Simulation summary

Compound  Space group  System  Theory  Remark  Result
TiZrHfN$_{3}$  P3m1, trigonal  substitutional tungsten on the hafnium site, 1 in 4  PBEsol  doubtful: it includes the strain energy of another functional's geometry  ΔE$_{sub}$ 3.8 eV
Ag4WO4  I4/mmm  (001) surface, 4.8 Å film  PBE  -  ionisation energy 5.2 eV
Tc$_{2}$ThSi$_{2}$  I4/mmm, tetragonal  substitutional lanthanum on the thorium site, under +1.6% of biaxial strain in the (001) plane (on the ordered crystal's own axes), 1 in 5  PBEsol  -  ΔE$_{sub}$ 0.5 eV
SnSi$_{5}$C$_{6}$  P3m1, trigonal  neutral antisite carbon on the silicon sublattice (site 3 of 5), 48-atom cell, from the pure elements  PBE  -  ΔE$_{f}$ 4.2 eV